Computed values

tetragonal (P42/nmc) ZrO2 co-doped with Gd on 6.25% and Ge on 3.12% of the cation sites, with compensating vacancies on 1.56% of the O sites, stress-free, Zr29Gd2GeO63 SQS supercell, one configuration by PBEsol (remark: not checked against measurements) → shortest axis of the pseudocubic unit cell 5.094 angstrom, second-longest pseudocubic lattice parameter 5.094 angstrom, longest pseudocubic lattice parameter 5.154 angstrom
monoclinic hafnia, O monovacancy adjacent to F on the O site, 4-fold Hf-coordinated O site (mean distance 2.20 Å) and 3-fold Hf-coordinated O site (mean distance 2.08 Å), total magnetic moment 1 μB for q = 0 and 0 μB for q = -1 by r2SCAN (remark: such values missed their lab check) → lattice relaxation energy in charge state 0, starting from the relaxed structure of charge state -1 0.61 eV, electron–phonon coupling strength (Huang–Rhys factor) in charge state 0, from the geometry of charge state -1 15, effective harmonic phonon energy of the q = 0 potential energy curve in the 0/-1 configuration coordinate diagram 27 meV, lattice relaxation energy in charge state -1, starting from the relaxed structure of charge state 0 0.48 eV, electron–phonon coupling strength (Huang–Rhys factor) in charge state -1, from the geometry of charge state 0 11, effective harmonic phonon energy of the q = -1 potential energy curve in the 0/-1 configuration coordinate diagram 25 meV
wurtzite GaN with 25% Be and 25% Hf on the cation sublattice, stress-free, Ga24Be12Hf12N48 SQS supercell, one configuration, monodomain by HSE06 (remark: the same calculation in r2SCAN+rVV10 missed its lab check) → piezoelectric strain coefficient d33 10.7 pm/V, piezoelectric strain coefficient d31 -3.6 pm/V, piezoelectric strain coefficient d15 0.1 pm/V, thin-film piezoelectric coefficient d33,f along c, substrate-clamped 7.49 pm/V
reaction FeCl(CO)(g) + e⁻ → Fe(CO)⁺(g) + Cl⁻(g) + e⁻ by r2SCAN-D4//ωB97X-D3(BJ) (remark: not checked against measurements) → thermochemical threshold at 0 K 8.34 eV
brookite-type TiO2 in which cerium replaces 3 of the titanium atoms in 8 formula units, one SQS realization, zero-stress geometry, s.g. P1 by r2SCAN+rVV10 (remark: not checked against measurements; the brookite cell is partly reconstructed; the brookite cell's phonons weren't tested) → mean titanium–ligand distance 1.930 angstrom, effective number of nearest neighbors around Ti 5.2, mean cerium–ligand distance 2.304 angstrom, effective number of nearest neighbors around Ce 6.8
gaseous InMeI, name: iodo(methyl)indium by ωB97M-V without VV10//ωB97X-D3(BJ) → dipole moment 2.97 D
CoSi2 (Fm-3m), free-standing 2.97 nm thick (111) film, 29 atomic layers, both faces Si-terminated and cut 1.53 Å above the next Si layer by RPBE on rescaled r2SCAN geometries (remark: not checked against measurements) → per-atom excess energy E_exc vs. bulk (0 K, extra atoms vs. diamond Si) 0.090 eV/atom, excess energy per unit nominal surface area at 0 K with diamond-structure silicon as the reference for surplus atoms 1.66 J m-2
acid dissociation equilibrium [In(H2O)6]³⁺ ⇌ [In(OH)(H2O)5]²⁺ + H⁺ in water by ωB97M-V/SMD//B3LYP-D4 with no outer waters and a literature proton hydration energy (remark: this method missed its lab check; the method's mean absolute error on like measurements is 4.1 log units) → −log₁₀ Ka (T = 25 °C) -2.3, standard reaction Gibbs energy at 25 °C -13.0 kJ/mol
fluorine interstitial in a-InGaZnO4, mean over 4 sites with 2 In around the defect's anion, Fermi level at the conduction band minimum, against ½F2 by HSE06 (remark: a learned potential made the glass; not checked against measurements) → E_form, charge state -1 -3.12 eV
OH-terminated amorphous SiO2 (4.1 OH nm⁻²), reaction O-[C8H11O2Si]* + Ru(EtCp)2 → O-Ru(EtCp)* + [C8H11O2Si]EtCp (Ru(EtCp)2 = bis(ethylcyclopentadienyl)ruthenium) at a full inhibitor layer of trimethoxy(phenyl)silane (bound by SiPh(OMe)3 + H* → SiC8H11O2* + CH4O; 2.1 per nm²), 1.45 nm² surface unit cell by rev-vdW-DF2//r2SCAN+rVV10 (remark: not checked against measurements; one patch of a glass that a learned potential made; the separated products may be too high; the slab has a lower form) → E(separated products) − E(separated reactants) 3.44 eV
α-Al2O3 (R-3c), Li on Al's site, charge -2, no free-carrier scattering, 1e20 defects/cm³ by r2SCAN + T-matrix and Boltzmann transport (remark: this method missed its lab check on dopants that give free carriers; the defect's scattering is probably a little low) → avg. phonon-defect relaxation rate 1/τ_def (f = 2 THz) 0.28 ns⁻¹, avg. phonon-defect relaxation rate 1/τ_def (f = 3 THz) 1.3 ns⁻¹, avg. phonon-defect relaxation rate 1/τ_def (f = 4 THz) 3.7 ns⁻¹, avg. phonon-defect relaxation rate 1/τ_def (f = 6 THz) 24 ns⁻¹, avg. phonon-defect relaxation rate 1/τ_def (f = 8 THz) 67 ns⁻¹, avg. phonon-defect relaxation rate 1/τ_def (f = 12 THz) 140 ns⁻¹
zinc blende gallium arsenide, Ba on the Ga site, charge state -1, Ba relaxed off-center by HSE06 (partly with r2SCAN force constants) + T-matrix (remark: not checked against measurements; the defect's scattering is probably a little low; a weak resonance can come from the cell's size; from a small supercell, whose images affect the defect strongly; rough, as an atom is too loosely held to be harmonic) → ν_res for phonon scattering 0.66 THz
H-terminated Si(111) (one H per surface Si) after addition of 1.7 HCl per nm², recoil ejection of Cl from the surface, 4.911 eV Cl recoil perpendicular to and away from the surface, site 0.26 Å below the outermost atom, 1 Cl–Si surface bond, cell area 1.15 nm², 0 K, one run by r2SCAN molecular dynamics → restoring force on Cl at 10.28 fs 2.64 eV/Å, restoring force on Cl at 22.83 fs 2.27 eV/Å, restoring force on Cl at 38.23 fs 1.73 eV/Å, restoring force on Cl at 55.83 fs 0.98 eV/Å, restoring force on Cl at 80.03 fs 0.37 eV/Å
polar orthorhombic (Pca21) ZrO2 with Al on 6.25% of the cation sites and compensating vacancies on 1.56% of the O sites, (111) film at 0% biaxial strain, one quasi-random Zr30Al2O63 cell by PBEsol (remark: not checked against measurements) → average clamped static dielectric constant 31.0, static relative permittivity εr along the film normal at constant strain 33.3, ε∞ (mean) 5.39, static dielectric constant for E ∥ a (long axis), clamped cell 22.3, ε22^S (static) 29.7, static dielectric tensor component ε33 at fixed strain, with 3 along the polar axis c 40.9
Ta-doped anatase TiO2 (4 Ta on Ti sites and 1 Ti vacancy per 12 formula units), lowest in energy of the arrangements tried, cell shape and volume relaxed, space group P1 by HSE06 on r2SCAN+rVV10 geometries (remark: not checked against measurements) → calculated electronic band gap 3.9 eV
clean TiN (100) facet, reaction [C4H9S]* + Ru(C6H6)(chd) → [C4H9S]Ru(C6H6)* + chd (Ru(C6H6)(chd) = (benzene)(1,3-cyclohexadiene)ruthenium) at a full inhibitor layer of butanethiol (bound by BuSH → C4H9S* + ½ H2; 5.6 per nm²), less one molecule per cell,, 1.78 nm² surface unit cell by r2SCAN+rVV10 (remark: not checked against measurements; a higher saddle may lie on the way; from a constrained structure, not a true saddle; the reference layer relaxed to a lower form) → ΔETS (vs. separated reactants) 3.43 eV, ΔE‡ (from the adsorbed state) 4.05 eV
aluminum nitride (P63mc), hexagonal wurtzite, shear plane (11-22), shear direction [-1-123], cell otherwise free to deform by RPBE (remark: the same calculation in r2SCAN missed its lab check) → theoretical shear strength at the first true-stress peak 19.7 GPa
aniline adsorbed on bare RuAl(110), molecular adsorption, coverage 1.00 nm⁻² by vdW-DF2 → shortest bond from adsorbate N to surface Ru 2.42 angstrom
gaseous ReOCl2, name: dichlorooxorhenium by PBE0-D3(BJ)//ωB97X-D3(BJ) (remark: not checked against measurements) → ionization energy without geometry relaxation 9.01 eV, EA_v 1.75 eV, adiabatic electron affinity 1.86 eV, vertical detachment energy (VDE) of the anion 1.99 eV
bare tungsten(110), reaction [C2H5O]* + HfCp2Me2 → Me* + [C2H5O]Hf(C5H5)2Me (HfCp2Me2 = bis(cyclopentadienyl)dimethylhafnium) at a full inhibitor layer of ethanol (bound by EtOH → C2H5O* + ½ H2; 6.7 per nm²), less one molecule per cell,, 1.48 nm² surface unit cell by optB88-vdW//r2SCAN+rVV10 (remark: not checked against measurements; a higher saddle may lie on the way; an inhibitor lifts off the surface, over an unknown barrier; includes a rearrangement of the surface; the reference layer relaxed to a lower form; the top may be a constrained point on the way into the layer) → ΔETS (vs. separated reactants) 1.68 eV
unimolecular gas-phase decomposition of As(OH)3 to As(OH)2 + OH by CCSD(T)//ωB97X-D3(BJ) (remark: not checked against measurements) → bond strength (BDE, 0 K) 3.97 eV
GaN (F-43m), coherent twin boundary on (111), a rotation twin by HSE06 on r2SCAN geometries → fault-induced potential step ΔV (electron potential energy), crossing towards the cation face 0.095 eV
polar orthorhombic (Pca21) Hf0.5Zr0.5O2 with Sr on 3.12% of the cation sites and compensating vacancies on 1.56% of the O sites, (001) layer strained biaxially by +3%, random alloy modelled by a single Zr16Hf15SrO63 SQS, no domain walls, long axis as 1 and polarization direction as 3, fluorite taken as the nonpolar reference by LDA (remark: not checked against measurements) → 33 component of the piezoelectric stress tensor e -2.42 C/m², 31 component of the piezoelectric stress tensor e -2.99 C/m², 32 component of the piezoelectric stress tensor e -2.14 C/m², 15 component of the piezoelectric stress tensor e -0.62 C/m², 24 component of the piezoelectric stress tensor e 0.39 C/m²
gas-phase dissociative ionization e⁻ + V(O)Me2 → V(O)Me⁺ + CH3 + 2 e⁻ by CCSD(T)//ωB97X-D3(BJ) (remark: not checked against measurements; some of this molecule's thresholds have a large triples correction) → thermochemical threshold at 0 K 10.32 eV